Calculated properties

N2O/monoclinic HfO2(001) adsorption system, bare surface, coverage 0.95 per nm², intact by r2SCAN+rVV10 (remark: the surface is metastable, as it has a lower form) => d_min(N_ads-Hf_surf) 2.55 Å, d_min(O_ads-Hf_surf) 2.19 Å, d_min(N_ads-O_surf) 1.39 Å, maximum change in N–O bond length upon adsorption 0.199 Å, largest change in nitrogen-nitrogen bond length on adsorption 0.107 Å